| Crystal | Space group | Case | Functional | Electronic DOS in a window of about ±0.4 eV centered on the Fermi energy [states/eV per atom] |
|---|---|---|---|---|
| Mg₃Pd₄Sb | R3̄m | neutral Mg vacancy (14-fold site), 32-atom cell | r²SCAN+D3(BJ)-ATM | 0.327 |
| Y₂Pd₅Si₂ | P4/mmm | - | MS-PBEl | 0.342 |